DFT results

Calculations on NO4Pr (space group Aem2, no. 39) with r2SCAN+rVV10 shifted to the HSE06 gap (remark: 4f levels left out) yield an E_onset (direct absorption, α = 10/μm) of 6.09 eV.